Simulation summary

HSE06 on r²SCAN geometries predicts that a Zn atom (bonded to 5 O; to 4 O without the defect; 2.40 Å from the defect) at interstitial H (charge -1; as a hydroxyl; nearest metals Zn at 2.4 Å, Zn at 2.4 Å, Zn at 2.4 Å, Zn at 2.4 Å and In at 2.5 Å) in amorphous In-Zn-O with In:Zn = 1:2 (remark: such values missed their lab check; a learned potential made the glass; it may ionize in a larger cell; metals trap two of the electrons, and in HSE06 such forms are almost never as stable as charge +1) has a quadrupole coupling C_Q of ⁶⁷Zn of 16.7 MHz.
HSE06 predicts that a Cu dopant on a Hf site (Cu_Hf) in ordered Hf₀.₅Zr₀.₅O₂ [P1̄] (chemically ordered alloy) (remark: a further charge may be stable; this method missed its lab check) has a highest stable charge of 1 e.